Calculated properties

crystal	space group	case	functional	density of states within about 0.4 eV of the Fermi level [states/eV per atom]
ordered Ge0.2Sn0.8	#12	Al_Sn center (site 3 of 4), 1 in 24	r2SCAN	0.124